DFT results

With BEEF-vdW, we obtain for Hf2ZrNi [Pnma, No. 62] a density of states within about 0.4 eV of the Fermi level of 1.053 states/eV per atom.